T2-Al2MgC2; HSE06, on r2SCAN's cells; HSE06 bandgap shift ΔE_g for +1% in-plane strain: -37 meV
Tl3AlF6 (I4/mmm); HSE06 in a strained film (on r2SCAN's cells); HSE06 bandgap shift ΔE_g for +1% in-plane strain: 68 meV